Cs6Ta3Ni3Zn4As10 (space group P-4m2); r2SCAN+rVV10; ρ: 5.99 g/cc; decomposition energy ΔEd (compound minus competing phases): 41 meV per atom; energy of cohesion: 3.67 eV per atom; density of states at the Fermi energy: 0.20 per eV per atom
MnAl2Ge (space group #129); r²SCAN; volume: 15.1 Å3/atom